At the RPBE level, S diffusion along the Σ27 (115)[1-10] symmetric tilt grain boundary in fcc Cu (remark: the same calculation in r2SCAN missed its lab check) shows a migration barrier of the pair of substitutional S and a vacancy on Cu sites (along [1-10]) of 0.56 eV, a migration barrier of the pair of substitutional S and a vacancy on Cu sites (along [55-2]) of 0.60 eV, a migration barrier of the S interstitial or interstitialcy (along [1-10]) of 0.28 eV and a migration barrier of the S interstitial or interstitialcy (along [55-2]) of 1.14 eV.